formula; symmetry; method; volume [Å^3/atom]
SnGeSe2; P4/mmm, #123; DFT-r2SCAN; 24.8